[rev-vdW-DF2] Si2H6* → SiH3SiH2* + H* on Si-terminated C54-TiSi2(111) with preadsorbed C6H6 at 1.7 nm⁻², lateral cell area: 1.82 nm² (remark: this method missed its lab check on clean surfaces' barriers; the clean surface's value is doubtful; the clean surface's cell may differ in width): ΔETS relative to the clean surface (gas-phase reference for both) = -0.06 eV